- β-Si$_{3}$N$_{4}$(0001) (NH$_{2}$: 6.0 nm⁻², NH: 6.0 nm⁻²), loss peak (mostly the scissor of NH2 bonded to Si) in the infrared difference spectrum (after less before, reacting groups only, field normal to the surface, 20 cm-1 line width) of the step Mo(CO)6 → Mo(CO)5* + CO, in-plane cell area of 1.5 nm²: r²SCAN+rVV10 (remark: not checked against measurements; the product may have lower forms) IR int. loss (normalized per cell, height-matched single line) 100 km/mol
- CO(ads) on Si-terminated TiSi$_{2}$(111), C54 phase: optB88-vdW//rev-vdW-DF2 (remark: the same calculation in rev-vdW-DF2 missed its lab check on binding energies) adsorption Gibbs free energy ΔG$_{ads}$(T, p) at T = 200 °C and p = 10 Pa, harmonic approximation -0.13 eV, adsorption Gibbs free energy ΔG$_{ads}$(T, p) at T = 300 °C and p = 10 Pa, harmonic approximation 0.10 eV, adsorption Gibbs free energy ΔG$_{ads}$(T, p) at T = 400 °C and p = 10 Pa, harmonic approximation 0.33 eV